DFT results

4H-carborundum, Al atom occupying a C lattice site (Al_C), at the k site of C, total magnetic moment 0 μ_B for q = +5 and 1 μ_B for q = +4; HISS + one-dimensional multiphonon theory with HSE06 coupling (remark: it has rearranged away from the named sites; an unsure charge correction; the repulsion is overstated; such values missed their lab check badly, and real capture can be far faster); direct multiphonon capture cross-section at 300 K (hole capture at charge +4): 1.1e-23 cm²